Simulation summary

| Formula | Symmetry | Case | Functional | Remark | Nickel-61 hyperfine coupling tensor eigenvalue closest to zero [MHz] | Principal component of A(⁶¹Ni) with the second-largest absolute value [MHz] | Largest-magnitude principal value of the ⁶¹Ni hyperfine tensor [MHz] | Core-electron contribution to the isotropic hyperfine constant A_iso of nickel-61 [MHz] |
|---|---|---|---|---|---|---|---|---|
| alpha-aluminum oxide | R3̄c, no. 167 | Niᵢ center, charge +3, spin 1/2, about Ci symmetry, nucleus: Ni with 6 O at 1.85 to 1.98 Å and 2 Al at 2.27 to 2.28 Å, part of the defect and with the most spin | HSE | transition-metal guests' couplings missed their lab check; much of the isotropic part may be the PAW potential's error; the orbital term is left out, and may be large | -85.8 | 125 | 139 | 77.0 |